{"formula": "Ga₂CS", "sg": "R3m", "xc": "r²SCAN+rVV10", "mean atomic volume [A^3/atom]": 15.9}